DFT results

Crystal  Space group  System  Method  Remark  Total reaction energy per atom removed [eV]
six-coordinated surface site of GaF₃(011̄2)  -  reaction Ga* + 3 F* + HNMe2(g) → Ga vacancy + GaF2(NMe2)(g) + HF(g) at a top Ga atom (originally bonded to 6 F), 2.01 nm² surface cell  RPBE//r2SCAN+rVV10  r2SCAN+rVV10 missed its lab check on which materials etch  2.38
MgF₂(110) facet  -  reaction Mg* + 2 F* + N2H4(g) → Mg vacancy + MgF2(N2H4)(g) at a top Mg atom (originally bonded to 5 F), 1.58 nm² surface cell  rev-vdW-DF2//r2SCAN+rVV10  not checked against measurements  4.15
crystalline ZrF₄  C2/c  etch reaction ZrF4(s) + 2 CH3COOH(g) → ZrF2(CH3COO)2(g) + 2 HF(g)  r2SCAN+rVV10  -  2.76
crystalline SnF₄  I4/mmm  etch reaction SnF4(s) + 2 PEt3(g) → SnF4(PEt3)2(g)  HSE06-D3(BJ)//r2SCAN+rVV10  only r2SCAN+rVV10 has a lab check's verdict  -1.14
α-AlF3(01-12) at its fivefold site  -  reaction Al* + 3 F* + 2 H2O(g) → Al vacancy + AlF(OH)2(g) + 2 HF(g) at a top Al atom (originally bonded to 5 F), 1.92 nm² cell  HSE06-D3(BJ)//r2SCAN+rVV10  r2SCAN+rVV10 missed its lab check on which materials etch  6.12